First-principles data

(101) surface of α-cristobalite SiO2 with 4.9 Q³ silanols/nm², band of the bend of OH bonded to Si (3 modes per cell) at the reacting site before the step O-HfCl3* + N2H4 → O-HfCl2(NHNH2)* + HCl (earlier: HfCl4 binds at O-H and loses Cl as HCl), lateral cell size 1.6 nm²
functional: rev-vdW-DF2
remark: such values missed their lab check in r2SCAN+rVV10
harmonic vibrational frequency (intensity-weighted average): 870 cm^-1

diamond cubic Si (Fd-3m), substitutional B impurity next to a substitutional Bi impurity, charge 0, C3v symmetry, local vibrational mode: the only one, 2-fold degenerate
functional: PBEsol at r2SCAN's lattice
harmonic vibrational frequency (64-site supercell, single k-point): 652 cm^-1